First-principles data

crystal  space group  system  functional  remark  result
Lu$_2$ZrO$_5$  Cmcm, #63  gallium interstitial ($\mathrm{Ga_{i}}$)  r²SCAN  -  single-atom gallium binding energy in the host -2.92 eV; relaxation volume of one Ga interstitial 5.7 Å3; change in total magnetization of the cell upon insertion of one Ga atom 1 μB
YZr$_5$N$_4$  C2/m, #12  gallium interstitial ($\mathrm{Ga_{i}}$)  r²SCAN  -  single-atom gallium binding energy in the host -1.00 eV; relaxation volume of one Ga interstitial 17.4 Å3; change in total magnetization of the cell upon insertion of one Ga atom 0.00 μB
luzonite-type In$_{0.75}$Ga$_{0.25}$As  P$\bar{4}$3m, #215  gallium self-interstitial ($\mathrm{Ga_{i}}$)  r²SCAN+rVV10  -  single-atom gallium binding energy in the host -2.40 eV; relaxation volume of one Ga interstitial 26.2 Å3; change in total magnetization of the cell upon insertion of one Ga atom 0.00 μB
ordered CdSe$_{0.25}$S$_{0.75}$  Pmn2$_1$, #31  gallium interstitial ($\mathrm{Ga_{i}}$)  r²SCAN+rVV10  may include the filling of a band  single-atom gallium binding energy in the host -2.27 eV